WC gives tetragonal Al2 As2 In1 P1 (#119) (uniaxial [110] strain of -3%) a calculated smallest direct gap of 1.046 eV.
GFN1-xTB (tight binding) predicts that triclinic Br1 Cl2 Cu2 Hg1 I1 (#1) (biaxially strained by +1.6% in the (001) plane) has a calculated smallest direct gap of 2.123 eV.